Computed values

DFT-PBEsol run on orthorhombic titanium niobium silicide (TiNbSi4) (Amm2), +3% axial strain in the [001] direction finished: atomic volume = 14.5 Å^3/atom